Task: estimate the r²SCAN result for the (011) surface of Ta2NbW3Mo6 (Immm) (ending in Nb over Mo and, on the other side, ending in Mo over W, Mo, Ta, Mo, W, Mo and Ta).
Answer: mean surface energy γ 3.53 J/m² and isotropic part of the mean tensile surface stress 2.9 N/m

Task: estimate the r²SCAN result for Ru2CaGeP (103) (I4mm) (Ru-terminated, with P beneath and, on the other side, Ru-terminated, with Ge beneath).
Answer: mean surface energy γ 1.35 J/m² and isotropic part of the mean tensile surface stress 1.0 N/m